DFT results

r2SCAN gives an In atom (bonded to 6 O at 2.12 to 2.35 Å) in InGaZnO4 with an amorphous structure (defect-free, quenched sample 7) (remark: such values missed their lab check, which had only other elements; a learned potential made the glass) a quadrupole coupling constant C_Q of ¹¹⁵In of 204 MHz and an EFG asymmetry parameter η of 0.68.

r2SCAN predicts that the complex formed by a substitutional phosphorus impurity at the silicon site and a substitutional phosphorus impurity at the silicon site in beta-silicon nitride (P63/m) (in its lowest form at each charge) (remark: not checked against measurements) has an Ω_rel for q = -2 with E_F at the valence-band maximum of 4.2 Å³, a ΔV_rel (q = -2, E_F = E_C) of -0.4 Å³, a slope of defect formation energy vs. (001) biaxial tensile strain, charge state -2, Fermi level at VBM of -80 meV/%, a strain sensitivity of the defect formation energy under [100] uniaxial tensile stress, signed minimum over orientations (q = -2, Fermi level at VBM) of -55 meV/% and a strain coefficient of the formation energy (tension positive) for uniaxial loading along [100] with free lateral relaxation, most positive over orientations, charge -2, Fermi level at E_V of 16 meV/%.